Computed values

Calculations on K on Ba's site in Ba4Nb2O9 [P63/m] (site 4f at 1/3 2/3 0.14) with r2SCAN with HSE06 band edges (remark: further charges may be stable) yield a (+/-) charge transition level above the VBM of 1.11 eV and a (+/-) charge transition level below the CBM of 4.05 eV. With r2SCAN+rVV10 with HSE06 band edges, we obtain for Li_Sr in SrSn3S4 [Pm] a (0/-) charge transition level above the VBM of 0.01 eV and a (0/-) charge transition level below the CBM of 1.08 eV. Calculations on Al on Zr's site next to Al on Zr's site in monoclinic ZrO2 [P21/c] with DFT-r2SCAN (remark: the host may rearrange around Al_Zr–Al_Zr(+1); a lower state of Al_Zr–Al_Zr(+1) may be missing) yield a (+/0) charge transition level above the VBM of 0.31 eV. With DFT-HSE06, we obtain for interstitial O in Tm2Ti2O7 [Fd-3m] (remark: further charges may be stable; 4f levels left out) a (0/2-) charge transition level above the VBM of 1.32 eV and a (0/2-) charge transition level below the CBM of 3.09 eV.